Sb2Se2Te in No. 166, nanosheet, number of layers: 2 by PBE+D3(BJ) => E_vac − E_CBM 4.67 eV